Calculated properties

Compound, System, Functional, Remark, Emission linewidth at 0 K for hole capture by the -1 charge state [eV]
α-GaN, "Sc incorporated on the Ga sublattice complexed with a native N interstitial, spin-polarized, total moment 1 μB at charge state 0 and 0 μB at charge state -1", DD-r2SCAN, such values missed their lab check, 0.42